DFT results

At the SevenNet-0+D3(BJ) (machine-learned potential) level, AlInGa2O6 (P-3m1) shows an elastic constant C44 of 91.51 GPa, a Poisson's ratio (Hill average) of 0.341, a longitudinal speed of sound in a polycrystal of 6.863 km/s, a transverse speed of sound in a polycrystal of 3.371 km/s and an elastic Debye temperature of 510.0 K.
According to LDA, InAuPdBi (F-43m) (at the lattice parameters of InAuPdSn) has a density of states within about 0.2 eV of the Fermi level of 0.735 states/eV per atom and a mean Fermi velocity of 5.500 10⁵ m/s.
According to SevenNet-0 (machine-learned potential), Mg3CdZn2O6 (Cm) has a bulk modulus of 115 GPa.
Experimentally, MgTiO3 (geikelite, R-3) has a formation enthalpy of -1572.8 kJ/mol (298.15 K). At the GGA-PBEsol level, magnesium metatitanate (Cm) shows a formation energy of -2.91 eV/atom.
At the HSE06@PBE level, KMgSb (P4/nmm) ((001) biaxial strain, ε = -1.5%) shows a theoretical band gap of 2.04 eV.
According to PBEsol+D3, zincblende gallium bismuthide (F-43m) has a density of states within about 0.2 eV of the Fermi level of 0.088 states/eV per atom, a shear modulus (Hill average) of 21.99 GPa, a Young's modulus (Hill average) of 56.90 GPa, an elastic constant C11 of 65.21 GPa, an elastic constant C12 of 36.41 GPa and an elastic constant C44 of 29.21 GPa.
According to RPBE, Pb5C3Ge2 (R3m) (under 2.5 GPa) has a volume of 24.1 Å³/atom.
According to PBE+D3(BJ), ZnAl2SiO6 (P-3m1) (under 4.5 GPa) has a change in volume of -5.145 %.
According to rev-vdW-DF2, Ge2SbScTe5 (P3m1) (+2% strain along [1-100], no Poisson relaxation) has a hole mass (harmonic mean over directions) of 0.163 m_e, an energy relative to the unstrained cell of 2.515 meV/atom and a uniaxial stress, positive in tension of 1.259 GPa.
At the GGA-PBE level, W4MoN5 (Amm2) (+2% strain along [010], no Poisson relaxation) shows a density of states within about 0.2 eV of the Fermi level of 0.549 states/eV per atom and a uniaxial stress, positive in tension of 11.77 GPa.
According to PBE+U, Ca3MnVO6 (R-3c) has a lattice constant a of 9.348 Å and a lattice constant c of 10.80 Å.
According to MACE-MPA-0 (machine-learned potential), TaSbSe5 (P2/m) has a volume of 30.3 Å³/atom.
At the GGA-PBE level, ZrCu2Cd (Fm-3m) shows a volume of 16.5 Å³/atom.
According to r²SCAN, cubic disodium tungstate has a hole mass (harmonic mean over directions) of 5.055 m_e.
According to LDA, AgCuIn2 (P3m1) (remark: doubtful: it includes the strain energy of another functional's geometry) has a formation energy of 0.15 eV/atom.
At the LDA level, antiperovskite Fe3AlC shows a magnetic moment of 0.66 μB/atom.